{"formula": "bare, unpassivated (-111) surface of the monoclinic polymorph of ZrO2", "case": "surface Zr atom (bonded to 6 O, and to O of the adsorbate; 1.3 Å below the adsorbate-free surface's top heavy atom) beside intact adsorbed CF3COOH, coverage 0.75 per nm²", "xc": "HSE06 ΔSCF on r2SCAN+rVV10 geometries", "remark": "its lab check passed, but had no case like this; at best metastable, as a reacted form is lower; a bond of the surface opens; less sure for a transition metal in a compound", "ΔE_B(Zr 3d5/2) relative to the substrate line [eV]": 0.17}